Compound, Space group, Theory, Density of states within about 0.2 eV of the Fermi level [states/eV per atom], Mean Fermi velocity [10⁵ m/s]
TiVCrMn, F-43m, r2SCAN+rVV10, 1.097, 3.809